First-principles data

| Compound | System | Theory | Remark | Result |
|---|---|---|---|---|
| the reaction CH2CHCH2O* + O* → CHCHCH2O* + OH* on Co(0001) | - | rev-vdW-DF2 | this method missed its lab check | energy barrier measured from the isolated adsorbed reactants 1.22 eV |
| the gas-phase addition MoO2F2 + HCl → MoO(OH)ClF2 | - | ωB97X-D3(BJ) | - | partial charge on the product's molybdenum atom (Hirshfeld scheme) 1.02 e |
| gas-phase reaction Bi(iBu)Cl2 → BiCl2 + iBu | - | a collision-limit estimate on CCSD(T)//PBE0-D3(BJ) | not checked against measurements | log10 k_∞ (s⁻¹), upper bound, 200 °C -3.6; log10 k_∞ (s⁻¹), upper bound, 300 °C 0.5; log10 k_∞ (s⁻¹), upper bound, 400 °C 3.4 |
| gas-phase reaction Al(CH3)3 + cyclo[NHSiH2NHSiH2] → Al(cyclo[NSiH2NHSiH2])(CH3)2 + CH4 | second reactant: a molecular model of a silazane ring of two Si; surface modeled: silicon nitride | transition-state theory with Eckart tunneling on PW6B95-D3(BJ)//ωB97X-D3(BJ) | not checked against measurements; a structure keeps a stray imaginary mode | log10 k at 100 °C (high-pressure limit, k in cm³ molecule⁻¹ s⁻¹) -15.7; log10 k at 200 °C (high-pressure limit, k in cm³ molecule⁻¹ s⁻¹) -15.6; log10 k at 300 °C (high-pressure limit, k in cm³ molecule⁻¹ s⁻¹) -15.4; log10 k at 400 °C (high-pressure limit, k in cm³ molecule⁻¹ s⁻¹) -15.3 |